DFT results

The added Mo atom (originally bonded to 4 Mo) carrying 3 hfac on Mo(110) with an adatom (1.75 nm² cell) was studied in r²SCAN+rVV10 (remark: a state may be metastable; crowded by its periodic images), where its number of bonds still linking the Mo atom to the surface equals 4.